When the (001) surface plane of titanium vanadium nitride Ti4VN4 [I4/m, no. 87] (film thickness 4.2 Å) is calculated with SevenNet-l3i5 (machine-learned potential), the surface energy is 1.6 J/m².
We ran DFT (PBEsol) on the epsilon-Ti2N(110) surface (film thickness 6.9 Å) and found that its surface energy is 2.7 J/m².
When the intermetallic ZrPd5Ag2(100) surface [I4/mmm, no. 139] (film thickness 8.1 Å) is calculated with EAM (force field), the surface energy is 1.5 J/m².
We ran DFT-LDA on the (101) surface of LaYAu4 [P4/mmm] (10.4 Å film) (remark: doubtful: it includes the strain energy of another functional's geometry) and found that its surface energy is 1.3 J/m².
When the (10-10) surface plane of zirconium copper telluride Zr6CuTe2 [P-62m, no. 189] (film thickness 13.1 Å) is calculated with HSE06 hybrid DFT (remark: doubtful: it includes the strain energy of another functional's geometry), the surface energy is 1.5 J/m².
When the (10-11) surface of Fe3Ga2 [R-3m] (10.1 Å film) is calculated with HSE06 hybrid DFT (remark: doubtful: it includes the strain energy of another functional's geometry), the surface energy is 1.3 J/m².
When the (110) surface plane of cesium ruthenium chloride Cs2RuCl6 [Fm-3m, no. 225] (film thickness 14.3 Å) is calculated with SevenNet-l3i5 (machine-learned potential), the surface energy is 0.1 J/m².
We ran PET-OMat-S (machine-learned potential) on the intermetallic FeCo8Ni3(10-10) surface [P-31m, no. 162] (film thickness 3.7 Å) and found that its surface energy is 2.5 J/m².
When the intermetallic Fe2Co3Pt5(110) surface [P4/mmm, no. 123] (film thickness 7.6 Å) is calculated with DFT (PBEsol), the surface energy is 2.5 J/m².
We ran DFT (PBEsol) on the (10-10) surface plane of uranium cobalt silicide U2Co3Si [P6_3/mmc, no. 194] (film thickness 13.1 Å) and found that its surface energy is 2.5 J/m².
When the intermetallic VNi3(0001) surface [P6_3/mmc, no. 194] (film thickness 8.2 Å) is calculated with r2SCAN meta-GGA, the surface energy is 2.4 J/m².
We ran DFT (PBEsol) on the intermetallic SrYGa4(100) surface [I-4m2, no. 119] (film thickness 4.2 Å) and found that its surface energy is 1.1 J/m².
When the Bi2O2Se(001) surface [C2/c, no. 15] (film thickness 5.7 Å) is calculated with MACE-MPA-0 (machine-learned potential), the surface energy is 0.4 J/m².
We ran CHGNet 0.3.0+D3(BJ) (machine-learned potential) on the (100) surface plane of cesium gadolinium telluride CsGdTe4 [P4/nbm, no. 125] (film thickness 10.2 Å) and found that its surface energy is 0.4 J/m².
When the intermetallic Nb4Mo(110) surface [I4/m, no. 87] (film thickness 5.1 Å) is calculated with DFT-LDA (remark: doubtful: it includes the strain energy of another functional's geometry), the surface energy is 3.0 J/m².
We ran HSE06 hybrid DFT on the (110) surface of Co3Al2Si [P4/mmm] (5.9 Å film) (remark: doubtful: it includes the strain energy of another functional's geometry) and found that its surface energy is 1.9 J/m².
When the In3BAs2Sb2(010) surface [Cm, no. 8] (film thickness 6.3 Å) is calculated with r2SCAN meta-GGA, the surface energy is 0.5 J/m².
When the intermetallic PtNi2Ga(100) surface [I-4m2, no. 119] (film thickness 5.6 Å) is calculated with HISS (remark: doubtful: it includes the strain energy of another functional's geometry), the surface energy is 2.0 J/m².
When the BeZn3SeTe3(010) surface [Cm, no. 8] (film thickness 10.3 Å) is calculated with PBEsol+D3(BJ)+U (remark: doubtful: it includes the strain energy of another functional's geometry), the surface energy is 0.6 J/m².
We ran PET-OMat-S (machine-learned potential) on the HgZnSeTe(100) surface [Pmn2_1, no. 31] (film thickness 8.5 Å) and found that its surface energy is 0.1 J/m².
When the intermetallic Sc3Rh2(0001) surface [P-3m1, no. 164] (film thickness 5.5 Å) is calculated with DFT-LDA (remark: doubtful: it includes the strain energy of another functional's geometry), the surface energy is 1.1 J/m².
When the intermetallic NiCu5Al6(010) surface [Cmmm, no. 65] (film thickness 12.3 Å) is calculated with r²SCAN+rVV10, the surface energy is 1.2 J/m².
When the (001) surface plane of titanium tantalum boride TiTaB3 [Cmcm, no. 63] (film thickness 7.7 Å) is calculated with MACE-MPA-0 (machine-learned potential), the surface energy is 3.6 J/m².
We ran DFT (PBEsol) on the intermetallic ZrMo4(100) surface [I4/m, no. 87] (film thickness 14.3 Å) and found that its surface energy is 2.8 J/m².
We ran DFT-LDA on the intermetallic MoAl4(100) surface [I4/m, no. 87] (film thickness 6.5 Å) (remark: doubtful: it includes the strain energy of another functional's geometry) and found that its surface energy is 2.0 J/m².
We ran DFT (PBEsol) on the ordered In0.5Al0.5As(11-20) surface [P3m1, no. 156] (film thickness 8.3 Å) and found that its surface energy is 0.6 J/m².
When the (110) surface of Hf2Zr2NbN5 [I4mm] (6.7 Å film) is calculated with DFT (PBEsol), the surface energy is 1.6 J/m².
When the CsCO3(11-20) surface [R-3c, no. 167] (film thickness 11.9 Å) is calculated with DFT (PBEsol), the surface energy is 0.2 J/m².
We ran BEEF-vdW on the (001) surface of RhPt2Pd8 [C2/m] (11.8 Å film) (remark: doubtful: it includes the strain energy of another functional's geometry) and found that its surface energy is 1.8 J/m².
We ran WC on the intermetallic Zr3Rh2AuAl3(10-10) surface [P-62m, no. 189] (film thickness 12.5 Å) (remark: doubtful: it includes the strain energy of another functional's geometry) and found that its surface energy is 2.3 J/m².
We ran r2SCAN meta-GGA on the (110) surface of VO2 [Cmcm] (9.3 Å film) and found that its surface energy is 1.2 J/m².
We ran r²SCAN+D3(BJ) on the (110) surface of InGaAlP3 [Cmc21] (11.6 Å film) and found that its surface energy is 0.9 J/m².